DFT results

Compound & System & Method & Remark & NQCC C_Q for ¹⁷O [MHz] \\
\hline
a-InGaZnO4 & O atom (bonded to 1 Ga and 2 Zn; 3.39 Å from the defect) at an O vacancy holding two H (charge +2; as one H on metal and a hydroxyl; the missing O was bonded to 1 Ga and 3 Zn; nearest metals Zn at 1.8 Å, Zn at 1.9 Å, Zn at 2.7 Å, Ga at 3.1 Å and In at 3.4 Å) & HSE06 on r2SCAN geometries & such values missed their lab check; a learned potential made the glass & 3.86 \\